Computed values

- Li5Bi4S9 in I4/mmm: r2SCAN+rVV10 B0 52 GPa
- triclinic Tl23Cu7AuTcBr48 in P-1: r2SCAN+U+rVV10 B0 19 GPa
- rhombohedral Y4ON3 in R-3m: r2SCAN+rVV10 B0 168 GPa
- B-Nb2O5 in C2/c: r²SCAN B0 122 GPa